When Cr(C3H2O4)2(H2O)2⁻ (aq) (octahedral, quartet, ligand bound by 4 carboxyl O; ligand, in any protonation state: malonate) is calculated with B3LYP-D4/C-PCM with no outer waters, the minimum Cr–O_carboxyl bond distance is 1.936 Å, the d_max(Cr–O_carboxyl) is 1.952 Å and the d(Cr–OH2) is 2.079 Å.